Simulation summary

crystal; space group; theory; remark; mixing enthalpy with respect to I4/mmm Ti2Cu3 and I4/mmm Ti2Ag3 [meV atom⁻¹]
Ti-Cu-Ag compound Ti4CuAg5; Amm2, orthorhombic; r2SCAN; doubtful: the cell and its end members may not have kept one structure; 35.62